Computed values

* TiRuP2O8 (Amm2): DFT (PBEsol) mean atomic volume 14.7 Å³ per atom